RPBE on r²SCAN geometries gives substitutional Cd on the Ir site at the maximum of the generalized stacking fault energy (GSFE) curve for 1/6[11-2] slip on the (111) plane in Ir in Fm-3m (remark: not checked against measurements) a segregation energy at the site closest to the fault plane (negative = bound) of -0.314 eV. PBEsol on r²SCAN geometries gives interstitial H at the inversion domain boundary of the type IDB* on (10-10) in ZnO in P63mc (charge +1) (remark: not checked against measurements) a segregation energy at the lowest-energy site in the fault (negative = bound) of -0.349 eV. r2SCAN predicts that Ni substituting for Pt at the (111) coherent twin boundary in Pt in Fm-3m (remark: not checked against measurements) has a segregation energy at the site closest to the fault plane (negative = bound) of 0.061 eV and an E_seg at the most stable site near the fault, negative for binding of -0.022 eV. r2SCAN predicts that Hf on Si's site at the single Shockley stacking fault (4,2) on (0001) in SiC in P63mc (6H polytype, Zhdanov numbers counted towards the Si face, charge 0) (remark: not checked against measurements) has a segregation energy at the site closest to the fault plane (negative = bound) of 0.182 eV and an E_seg at the most stable site near the fault, negative for binding of -0.010 eV. RPBE on r²SCAN geometries gives Pb substituting for W at the (112) coherent twin boundary in W in Im-3m (remark: not checked against measurements) a segregation energy at the site closest to the fault plane (negative = bound) of -0.333 eV and an E_seg at the most stable site near the fault, negative for binding of -0.521 eV. RPBE on r²SCAN geometries predicts that Pt substituting for Ru at the (110) antiphase boundary in RuAl in Pm-3m (displacement vector 1/2[1-11], after lateral displacement from the ideal structure) (remark: not checked against measurements) has a segregation energy at the site closest to the fault plane (negative = bound) of 0.500 eV and an E_seg at the most stable site near the fault, negative for binding of -0.017 eV. r²SCAN+rVV10 on rescaled rev-vdW-DF2 geometries predicts that a substitutional B atom in the top layer of Cu(110) (remark: the same calculation in rev-vdW-DF2 missed its lab check on pure metals; reference state: a whole plane shifted sideways, so it may depend on the slab's size) has an impurity segregation energy, E(this site) − E(same site type 3.7 Å deep) of -0.84 eV. PBEsol on r²SCAN geometries predicts that substitutional Rh on the Ru site at the maximum of the generalized stacking fault energy (GSFE) curve for 1/3[1-100] slip on the (0001) plane in Ru in P63/mmc (remark: not checked against measurements; the reference site may not be converged) has a segregation energy at the site closest to the fault plane (negative = bound) of -0.170 eV. r2SCAN gives Hf substituting for Al at the (111) coherent twin boundary in Al3Sc in Pm-3m (remark: not checked against measurements) a segregation energy at the site closest to the fault plane (negative = bound) of 0.026 eV, an E_seg at the most stable site near the fault, negative for binding of -0.106 eV and a change in fault energy per 1% of sites, estimated for a dilute random solid solution of -6.3 mJ/m². r2SCAN gives Ru substituting for Au at the (111) coherent twin boundary in Au in Fm-3m (remark: not checked against measurements) a segregation energy at the site closest to the fault plane (negative = bound) of 0.111 eV and an E_seg at the most stable site near the fault, negative for binding of 0.032 eV. PBEsol on r²SCAN geometries predicts that Cu substituting for Zn at the (111) coherent twin boundary in ZnTe in F-43m (ortho-twin, in the -1 charge state) (remark: not checked against measurements) has a dopant segregation energy at the site closest to the fault plane, taken from the side of the polar fault with the lower dopant energy, negative values meaning segregation is favored of 0.021 eV and a minimum segregation energy over sites near the planar fault, for the side of the polar fault on which the defect has the lower energy, negative if bound to the fault of 0.009 eV. PBEsol on r²SCAN geometries gives Mo on Ti's site at the coherent twin boundary through the cations on (111) in TiN in Fm-3m (remark: not checked against measurements; the reference site may not be converged) a segregation energy at the site closest to the fault plane (negative = bound) of -0.481 eV.